formula  system  functional  remark  energy change on desorption of the gaseous product [eV]
amorphous SiO2 with 4.1 OH per nm²  etch step (*O)2Si(OH)2 + H2O(g) + H2O(g) → (*O)Si(OH)3 + *OH + H2O(g) (H2O breaking the Si-O back bond, with a second H2O as the proton's relay), at a site where one Si atom starts bonded to O at 1.60, O at 1.63, O at 1.64, O at 1.64 Å, 1.45 nm² cell  ωB97M-V//r2SCAN+rVV10  not checked against measurements; a better way to the gas may need less; one patch of a glass that a learned potential made; one site of one small amorphous model; the surface is metastable, as it has a lower form  0.68